DFT results

PBE0-D3(BJ) gives the gas-phase reaction SiMeCl3 + H2O → SiMeCl2(OH) + HCl a reaction enthalpy ΔH_r at T = 298 K of -11.4 kJ mol⁻¹ and a reaction entropy at a temperature of 298 K and a pressure of 1 bar of 5 J/(mol K). RPBE on r2SCAN geometries predicts that O interstitial at the (0001) I2 stacking fault in Ti (space group P63/mmc) (remark: not checked against measurements; the reference site may not be converged) has a minimum segregation energy over the fault sites (E_seg < 0 when bound) of -0.086 eV.